Calculated properties

formula & symmetry & case & lab value & theory & result \\
\hline
AgCuZnAlSe4 & I-4 & - & - & r2SCAN+rVV10 & energy above the convex hull of competing phases 56 meV per atom; density of states at the Fermi level 0.78 per eV per atom \\
O6 Pt2 Ti1 & Pnn2 & - & - & HSE06 & computed smallest direct gap 2.07 eV \\
Co5Ir & P-62m & - & - & r²SCAN & volume 11.4 Å3/atom \\
B3 Lu1 O6 & Ibam & - & - & r²SCAN & volume 9.5 Å3/atom \\
Al1 As2 K1 Mg1 & P2/m & temperature: 300 & - & HSE06 & lattice thermal conductivity along the c axis at 300 K (BTE, HSE06) 1.79 W/m·K \\
Se2S & P21/c & temperature: 900, bands: hse06, carriers: electrons, doping: 19 & - & perturbation theory (r2SCAN) & ε∞ (AMSET input) 5.9 \\
δ-GeS2 & - & - & GeS2 (amorphous): optical gap = 3.15 eV & r2SCAN+rVV10 & computed electronic band gap 2.55 eV \\
B2 C1 Er1 Fe2 & I4/mmm & - & - & r²SCAN & theoretical density 7.80 g/cm^3; energy above the convex hull of competing phases 61 meV per atom; density of states at the Fermi level 0.33 per eV per atom \\
Fe3 Ru1 S8 & P2/m & - & - & r2SCAN+rVV10 & shear modulus G 130 GPa; elastic modulus 309 GPa \\
ZnGa2SnAs4 & I-42m & start: r²SCAN, carriers: electrons & - & G0W0@r2SCAN, with spin-orbit coupling where it matters, averaged at 300 K, over all directions & ⟨me*⟩ (G₀W₀) 0.05 m₀ \\
Fe1 Ni1 Si4 & P4/mmm & - & - & r²SCAN & magnetic moment per atom 0.00 Bohr magnetons per atom \\
Ba3CdTi4O12 & Im-3m & - & - & HSE06 & volume 12.2 Å3/atom \\